Simulation summary

Calculations on LiScRuGe [F-43m] with DFT (r2SCAN) yield a volumetric mass density of 6.30 g cm⁻³, a cohesion energy of 4.42 eV per atom and a N(E_F) of 0.708 per eV per atom.

Calculations on InPO4 [No. 141] with DFT (PBEsol) yield a volumetric mass density of 5.24 g cm⁻³. Experiment gives InPO4 (Cmcm) a density of 4.9 g/cm³.